First-principles data

When the R-3m Ca2PI(10-14)/P4/nmm LaOBr(001) interface is calculated with r²SCAN+rVV10 with HSE06 band edges, the band offset VBM(Ca2PI) − VBM(LaOBr) is 3.36 eV and the band offset CBM(Ca2PI) − CBM(LaOBr) is 0.66 eV.
We ran r²SCAN+rVV10 with HSE06 band edges on P-4m2 InGaSb2(112) [zincblende (110)] on I41/amd ZrSiO4(110) and found that its band offset VBM(InGaSb2) − VBM(ZrSiO4) is 4.80 eV and its band offset CBM(InGaSb2) − CBM(ZrSiO4) is -1.58 eV.